First-principles data

According to r²SCAN, an O atom (bonded to 2 In and 2 Zn; 3.28 Å from the defect) at interstitial H (charge -1; as H on metal; nearest metals In at 1.8 Å, In at 2.7 Å, Zn at 2.8 Å, Zn at 2.9 Å and Zn at 3.5 Å) in amorphous In-Ga-Zn-O (In:Ga:Zn = 2:1:1) (remark: not checked against measurements; a learned potential made the glass; usually not the lowest form at this charge; without the cell's charged background, about 0.2 eV higher per unit of positive charge; with the core hole its sign may differ) has an O 1s XPS binding energy shift (initial-state approximation) referenced to the mean of all O sites in the defect-free film of -0.11 eV and an initial-state contribution to the O 1s binding energy shift, referenced to the same atom with no defect present of 0.23 eV.
At the HSE level, interstitial Mn in Al3YN4 [Cm] (an ordered alloy) (remark: this charge state isn't settled) shows a dNN(Mn–N) at q = +4 of 1.86 Å, a dNN(Mn–N) at q = +3 of 1.90 Å, a dNN(Mn–N) at q = +2 of 1.99 Å, a dNN(Mn–N) at q = +1 of 1.86 Å, a dNN(Mn–N) at q = 0 of 1.90 Å and a dNN(Mn–N) at q = -2 of 2.21 Å.
At the detailed balance with unit sticking on optB88-vdW//rev-vdW-DF2 level, Mo(C6H6)2 adsorbed on Mo(321) (remark: the same calculation in rev-vdW-DF2 missed its lab check on binding energies; an adsorbate's ring lies on the surface, and has nearly left its metal) shows a log10 of the desorption rate constant in s⁻¹ at 200 °C of -37.8, a log10 of the desorption rate constant in s⁻¹ at 300 °C of -28.3 and a log10 of the desorption rate constant in s⁻¹ at 400 °C of -21.6.
At the PW6B95-D3(BJ)//ωB97X-D3(BJ) level, an intermediate complex in the gas-phase protolytic reaction between MoO(NH2)2Cl2 and NH3 forming MoO(NH2)3Cl and HCl (singlet, whose only reacting bonds are the old H-N and the new Mo-N) (remark: not checked against measurements) shows an enthalpy relative to the separated reactants at 298 K of 8.9 kJ mol⁻¹.
According to r²SCAN, a Ga atom (with a share of the trapped electrons; neighbours O at 1.93, 1.96 and 2.03 Å; nearest metal Zn at 2.43 Å; 2.77 Å from the defect) at interstitial H (charge -1; as a hydroxyl; nearest metals Zn at 2.4 Å, Zn at 2.6 Å, Zn at 2.7 Å, Zn at 2.7 Å and Zn at 2.7 Å) in a-Ga-Zn-O (cation ratio Ga:Zn = 1:5) (remark: not checked against measurements; a learned potential made the glass; metals trap two of the electrons, and in HSE06 such forms are almost never as stable as charge +1; includes a lasting rearrangement of the glass; without the cell's charged background, about 0.2 eV higher per unit of positive charge; with the core hole its sign may differ) has a Ga 1s XPS binding energy shift (initial-state approximation) referenced to the mean of all Ga sites in the defect-free film of 0.10 eV and an initial-state contribution to the Ga 1s binding energy shift, referenced to the same atom with no defect present of 0.01 eV.
At the RPBE ΔSCF on r2SCAN+rVV10 geometries level, a Cl atom (bonded to 4 Ta of the surface) of reacted MoCl5 (split into Mo (on Ta) and 5 × Cl (on Ta)) on clean (110) surface of tantalum (coverage 0.81 per nm²) (remark: its lab check passed, but had no case like this; other products may be lower) shows a Cl 2p3/2 binding energy (referenced to the Fermi level, calibrated to one measured line) of 199.85 eV.
According to dielectric-dependent range-separated hybrid r2SCAN, Y_Mo+V_Se defect complex in free-standing 2H-MoSe2 single layer (remark: such values missed their lab check) has a (-/2-) thermodynamic transition level above the valence band edge of 2.06 eV, a (-/2-) thermodynamic transition level below the conduction band edge of 0.38 eV and a vacuum-aligned ε(-1/-2) of -3.93 eV.
According to HSE06 ΔSCF on r2SCAN geometries, a metal with a share of the trapped electrons at interstitial H (charge -1; with two electrons trapped on metals) in a-In-Zn-O (cation ratio In:Zn = 1:5) (remark: not checked against measurements; a learned potential made the glass; without the cell's charged background, about 0.2 eV higher per unit of positive charge; most sites may ionize in a larger cell; some sites include a lasting rearrangement of the glass; most sites are probably less stable than at charge +1) has an average Zn 2p chemical shift at 30 zinc sites from the mean zinc binding energy in the defect-free film of -0.05 eV, a ΔEB(Zn 2p) relative to the Zn average in the defect-free film (minimum of 30 Zn sites) of -0.62 eV, a XPS binding-energy shift of Zn 2p from the zinc average in the defect-free film (highest value among 30 sites where the probed atom is Zn) of 0.73 eV, a mean Zn 2p core-level binding-energy shift over the 6 sites bonded to 2 O (relative to the Zn mean in the defect-free film) of 0.35 eV and a mean Zn 2p core-level binding-energy shift over the 24 sites bonded to 3 O (relative to the Zn mean in the defect-free film) of -0.15 eV.
At the harmonic transition-state theory on RPBE//rev-vdW-DF2 level, *CH3CH2I → *CH3CHI + *H on Ir(111) predosed with chlorine to 7.8 atoms nm⁻² (1.03 nm² cell) (remark: the barrier may be too high, as the path starts above the reactants' lowest state; the layer rearranges into a higher form than its reference, and a lower one may exist; the search may have missed a lower arrangement of the layer; the reactant is unbound in this method, so this means little) shows a log10 k_fwd (s⁻¹) at 200 °C of -8.3, a log10 k_fwd (s⁻¹) at 300 °C of -4.7 and a log10 k_fwd (s⁻¹) at 400 °C of -2.2.
According to optB88-vdW//rev-vdW-DF2, the surface reaction AlH2F* → AlHF* + H* on aluminum-terminated D023-ZrAl3(110) (remark: the same calculation in rev-vdW-DF2 missed its lab check) has an intrinsic activation energy of the surface step, from the adsorbed reactant of 0.28 eV and an ETS − E(gas-phase reactant) of -1.72 eV.
According to RPBE on r2SCAN geometries, the recoil ejection of OSiF2(OH) from the surface of low-cristobalite SiO2(101) with F at 4.9 per nm² and 3.7 per nm² of added HF (kick along the outward normal to the group OSiF2(OH) as a whole, which has 1 O-Si bond to the surface and whose O lies 2.60 Å below the highest atom, 1.63 nm² cell at 0 K) (remark: not checked against measurements) has an unrelaxed removal energy of neutral OSiF2(OH) (all atoms fixed) of 5.90 eV.
According to PBEsol ΔSCF on r2SCAN geometries, B on Be's site next to B on Be's site in wurtzite BeO [P63mc] (charge 0, atom: B with 3 O at 1.40 to 1.64 Å and 1 B at 1.73 Å, part of the defect) (remark: such values missed their lab check, which had only other elements) has a ΔEB(B 1s) relative to B_Be (q = +1) of -3.16 eV.
According to r²SCAN, a suspended 0.45 nm diameter [2-1-10]-oriented nanowire of Re [P6_3/mmc] (3 atoms per repeat) (remark: this method missed its lab check on elements' work functions; magnetic here, unlike the bulk, perhaps spuriously) has a work function Φ of 4.51 eV.
At the r²SCAN level, substitutional O on the C site in 4H-SiC [P6_3mc] (4H polytype, charge +1, Cs symmetry, atom: the defect's O, with 3 Si as neighbours) shows an on-site IFC along the stiffest principal axis (rest of the lattice fixed) of 13.2 eV/Å², an on-site IFC (intermediate axis, other atoms fixed) of 13.0 eV/Å² and an on-site force constant along the softest direction (all other atoms fixed) of 6.17 eV/Å².
At the CCSD(T)//ωB97X-D3(BJ) level, the gas-phase dissociative ionization e⁻ + TiCl3(NCO) → TiCl3⁺ + NCO + 2 e⁻ (remark: not checked against measurements; some of this molecule's thresholds have a large triples correction) shows a thermodynamic threshold (T = 0 K) of 13.05 eV.
At the r2SCAN+rVV10//rev-vdW-DF2 level, cyclo[C(CH3)(CHC(CH3)(O))OSi] adsorbed on Rh(100) (remark: the same calculation in rev-vdW-DF2 missed its lab check) shows a formation energy relative to CH4(g), H2O(g), SiH4(g) and H2(g) of 1.24 eV.
According to HSE, substitutional Ru on the Ti site in rutile TiO2 (charge 0, spin 1, about D2h symmetry, nucleus: Ti with 6 O at 1.91 to 1.99 Å, 2.93 Å from the atom with the most spin, mean of 2 alike) has a Voronoi atomic spin population ρ of -0.003 electrons and a d-orbital spin population in the atom's PAW sphere of -0.002 electrons.
At the harmonic transition-state theory on rev-vdW-DF2 level, the reaction Ti(C6H6)2* → Ti(cyclo[CCHCHCHCHCH])(C6H6)* + H* on Si-terminated C54-TiSi2(111) precovered with 8.8 Si per nm² (1.82 nm² cell) (remark: this method missed its lab check on clean surfaces' barriers; the search may have missed a lower arrangement of the layer; may be too fast, as any rise to the separated fragments isn't counted) shows a log10 k_fwd (s⁻¹) at 200 °C of 1.9, a log10 k_fwd (s⁻¹) at 300 °C of 3.8, a log10 k_fwd (s⁻¹) at 400 °C of 5.1 and a log10 of the reaction probability per gas-surface collision at 300 °C of 0.0.
At the r2SCAN+rVV10 level, the band of the N-H stretch of weakly hydrogen-bonded NH bonded to two Si (one mode per cell) at the reacting site after the step N-H* + SiCl4 → N-SiCl3* + HCl on β-Si3N4(0001) covered with NH2 (6.0 nm⁻²) and NH (6.0 nm⁻²) (1.5 nm² cell) (remark: not checked against measurements; the product may have lower forms) shows an infrared band strength per cell for out-of-plane polarisation of 11 km/mol.
At the ωB97M-V/SMD//B3LYP-D4 level, Si(NH2)(OH)2-N(SiH3)2 (silicon nitride cluster model) + H2O at the first intermediate of NH3-assisted Si-N cleavage in aqueous solution (3 further explicit waters, etchant at 1 mol/L, associative path; at this point: adduct) shows a Si(central)–N(leaving) Wiberg index of 0.67, an IAO partial charge of the central Si of 1.77 e and a leaving N atom charge (IAO) of -1.32 e.
According to PBEsol ΔSCF on r2SCAN geometries, the complex formed by substitutional Ca on the Y site and substitutional Zr on the Y site in cubic Y2O3 (charge 0, on the Y site with 6 O at 2.28 Å and the Y site with 6 O at 2.25 to 2.33 Å, atom: Zr with 6 O at 2.06 to 2.23 Å, part of the defect) (remark: such values missed their lab check, which had only other elements) has a ΔEB(Zr 3d) relative to Zr_Y (q = +1) of -0.35 eV.
At the LAK ΔSCF on r2SCAN geometries level, an O atom (neighbours Zn at 2.02 Å (which has 4 O), Zn at 2.02 Å (4 O), Zn at 2.05 Å (4 O), In at 2.15 Å (5 O); 1.66 Å from the defect) at an O vacancy (charge +2; the missing O was bonded to 1 In and 3 Zn; nearest metals Zn at 1.8 Å, In at 2.5 Å, Zn at 2.5 Å, Zn at 2.6 Å and In at 3.3 Å) in amorphous In-Zn oxide (In:Zn = 1:2) (remark: not checked against measurements; a learned potential made the glass; includes a lasting rearrangement of the glass; without the cell's charged background, about 0.2 eV higher per unit of positive charge) shows an O 1s XPS binding energy shift vs. the mean over O atoms in the defect-free film of 0.59 eV.
At the GGA-PBEsol level, the band of the antisymmetric deformation of CH3 bonded to C (mixed with the antisymmetric deformation of CH3 bonded to N; scissor of CH2 bonded to C and N; 9 modes per cell) at the reacting site after the step Hf(NEtMe)4 → Hf(NEtMe)3* + NEtMe* on pristine Ge(100) in the p(2×2) asymmetric-dimer structure (1.3 nm² cell) (remark: another conformer than in r2SCAN+rVV10; the product may have lower forms) shows an intensity-weighted harmonic frequency ΣI_iω_i/ΣI_i of 1398 cm^-1.
At the harmonic transition-state theory on r2SCAN+rVV10//rev-vdW-DF2 level, the dissociation of adsorbed TiCl4 into adsorbed TiCl3 and Cl on the Si/Ti-terminated Ti5Si3(0001) surface (remark: the same calculation in rev-vdW-DF2 missed its lab check on barriers; run without spin, with rev-vdW-DF2's change with spin added; the program warned about an electronic state; it probably has a faster way to split) shows a log10 k_fwd (s⁻¹) at 200 °C of 11.6, a log10 k_fwd (s⁻¹) at 300 °C of 11.8, a log10 k_fwd (s⁻¹) at 400 °C of 11.9, a log10 kb (s⁻¹ per site, unit coverages) at 300 °C of -8.9 and a log10 of the reaction probability per gas-surface collision at 300 °C of 0.0.
According to rev-vdW-DF2, an ordered monolayer of the phosphonic acid C12H24F3O3P (R-PO(OH)2 → RPO3H* + ½ H2, R = 12,12,12-trifluorododecyl) on pristine RuAl(110) (remark: not checked against measurements; r2SCAN+rVV10's magnetism here may be an artefact; a small difference, which magnifies errors) has a differential reaction energy per molecule from 3.19 to 3.99 molecules/nm² (negative = favorable) of -2.3 eV.
At the r²SCAN level, an O atom (bonded to 1 Ga and 2 Zn; 3.33 Å from the defect) at an O vacancy holding one H (charge +1; as H on metal; the missing O was bonded to 1 Ga and 3 Zn; nearest metals Zn at 1.9 Å, Zn at 1.9 Å, Ga at 2.0 Å, Zn at 2.4 Å and Zn at 3.7 Å) in a-Ga-Zn-O (cation ratio Ga:Zn = 1:1) (remark: not checked against measurements; a learned potential made the glass; without the cell's charged background, about 0.2 eV higher per unit of positive charge; with the core hole its sign may differ) shows an O 1s XPS binding energy shift (initial-state approximation) referenced to the mean of all O sites in the defect-free film of 0.01 eV and an initial-state contribution to the O 1s binding energy shift, referenced to the same atom with no defect present of 0.07 eV.
According to r²SCAN, Ge (Fd-3m) doped with 1.56 at.% substitutional Be (6.8×10²⁰ cm⁻³) (periodic array of neutral dopants, at the undoped r2SCAN lattice) has a mean Δa/a0 (free cell) of -0.256 % and a doping-induced linear strain coefficient β (ε = βN) of -3.74 Å³.
At the DD-PBE0 on HSE06 geometries level, Si on Hf's site next to interstitial N in monoclinic HfO2 [P21/c] (charge +2, spin 1/2, about C1 symmetry, nucleus: O with 1 N at 1.30 Å and 2 Hf at 2.18 to 2.41 Å, 1.3 Å from the atom with the most spin) shows an isotropic part of the ¹⁷O hyperfine tensor of -20.4 MHz, an anisotropic part b of the ¹⁷O hyperfine interaction (A∥ = a_iso + 2b) of -37.3 MHz, an eQV_zz/h at the ¹⁷O nucleus of -12.5 MHz and a Voronoi atomic spin population ρ of 0.205 electrons.
According to r²SCAN, an added Ca atom in a-Zr2Al2O7 (Fermi level at mid-gap) (remark: not checked against measurements; a learned potential made the glass) has an energetically favoured charge state of 2 e.
According to r²SCAN, InN (space group P6_3mc) doped with 8.9×10²⁰ cm⁻³ of Si replacing 2.78% of the In atoms (periodic array of neutral dopants, at the undoped r2SCAN lattice) (remark: not checked against measurements) has a mean Δa/a0 (free cell) of -0.398 %, a c-axis strain εc for an unconstrained cell of -0.310 %, a strain ⊥ c expected on cell optimisation of -0.441 % and a doping-induced linear strain coefficient β (ε = βN) of -4.46 Å³.
At the RPBE//r2SCAN+rVV10 level, the reaction Mn(CF3COO)* + Cl* + CF3COOH(g) → Mn(CF3COO)2* + HCl(g) at a top Mn atom (originally bonded to 5 Cl) on MnCl2(10-14) (1.58 nm² cell) (remark: not checked against measurements) shows a ΔE_rxn for the ligand-uptake step of 0.57 eV.
According to DD-r2SCAN, Ge on Si's site next to interstitial N in diamond cubic Si [Fd-3m] (net spin 1 μB at charge 0 and 0 μB at charge -1, in a metastable form at charge -1) has a (0/-) thermodynamic transition level above the valence band edge of 1.05 eV and a (0/-) thermodynamic transition level below the conduction band edge of 0.10 eV.